Computed values

Ag2Sn2SiGeSe8 (C2); MACE-MPA-0 (machine-learned potential) (remark: doubtful: the cell and its end members may not have kept one structure); energy relative to the composition-weighted average of AgSnSiSe4 and AgSnGeSe4 in their I-4 forms: 1.229 meV atom⁻¹